DFT results

ScTiAu6 [Pmm2] by r²SCAN → states at the Fermi level per eV per atom of its element (Sc 3d) 0.45, states at the Fermi level per eV per atom of its element (Ti 3d) 0.98, states at the Fermi level per eV per atom of its element (Au 5d) 0.058